Simulation summary

crystal, symmetry, system, theory, remark, result
BiSbSeTe2, No. 8, "(010)-oriented surface, 8.5-Å-thick slab", DFT (PBEsol), -, average distance from each atom to its closest neighbor 2.772 angstrom; slab thickness between the outermost nuclei 6.750 angstrom; shortest interatomic distance 2.660 angstrom
IrPtGeSi, No. 26, "(110)-oriented surface, 9.3-Å-thick slab", DFT (PBEsol), -, average distance from each atom to its closest neighbor 2.413 angstrom; slab thickness between the outermost nuclei 8.295 angstrom; shortest interatomic distance 2.371 angstrom
Cr, -, "(111) slab, ca. 7 Å thick, outermost chromium exchanged for manganese", DFT (PBEsol), doubtful, average distance from each atom to its closest neighbor 2.386 angstrom; distance between the outermost atomic planes 6.389 angstrom; distance from a substituted site to the nearest host atom in the film 2.376 angstrom
CoCuAl2, No. 31, "(100)-oriented surface, 8.3-Å-thick slab", DFT (PBEsol), -, average distance from each atom to its closest neighbor 2.412 angstrom; slab thickness between the outermost nuclei 6.809 angstrom; shortest interatomic distance 2.339 angstrom
HfWO4, No. 4, "(001)-oriented surface, 10.3-Å-thick slab", DFT (PBEsol), -, average distance from each atom to its closest neighbor 2.005 angstrom; slab thickness between the outermost nuclei 9.365 angstrom; shortest interatomic distance 1.912 angstrom
Hg2AsI, No. 160, "(11-20)-oriented surface, 4.5-Å-thick slab", DFT (PBEsol), -, average distance from each atom to its closest neighbor 2.602 angstrom; slab thickness between the outermost nuclei 3.212 angstrom; shortest interatomic distance 2.521 angstrom
PdAs2, No. 205, "(001)-oriented surface, 12.2-Å-thick slab", DFT (PBE), -, average distance from each atom to its closest neighbor 2.467 angstrom; slab thickness between the outermost nuclei 10.23 angstrom; shortest interatomic distance 2.450 angstrom
YS, -, "(001) film, about 11 Å thick, with Gd for the outermost Y", DFT (PBEsol), -, average distance from each atom to its closest neighbor 2.696 angstrom; distance between the outermost atomic planes 8.503 angstrom; distance from a substituted site to the nearest host atom in the film 2.657 angstrom
NbMoCr2N2, No. 99, "(110)-oriented surface, 4.2-Å-thick slab", DFT (PBE), doubtful, average distance from each atom to its closest neighbor 2.029 angstrom; slab thickness between the outermost nuclei 2.380 angstrom; shortest interatomic distance 1.969 angstrom
PdNiSi2, No. 11, "(001)-oriented surface, 5.8-Å-thick slab", DFT (PBEsol), -, average distance from each atom to its closest neighbor 2.299 angstrom; slab thickness between the outermost nuclei 4.640 angstrom; shortest interatomic distance 2.258 angstrom
TiVO4, No. 7, "(010)-oriented surface, 13.7-Å-thick slab", DFT (PBEsol), -, average distance from each atom to its closest neighbor 1.836 angstrom; slab thickness between the outermost nuclei 13.28 angstrom; shortest interatomic distance 1.730 angstrom
TaC, -, "(001) film, about 9 Å thick, with Nb for the outermost Ta", DFT (PBEsol), -, average distance from each atom to its closest neighbor 2.131 angstrom; distance between the outermost atomic planes 6.727 angstrom; distance from a substituted site to the nearest host atom in the film 2.050 angstrom